Simulation summary

HSE run on Au2KRb3Sb2 (space group Pm), neutral K-site vacancy, 32-atom host supercell (remark: doubtful: the k-mesh, or the interpolation on it, may be too coarse) finished: calculated widest gap near the Fermi level = 1.381 eV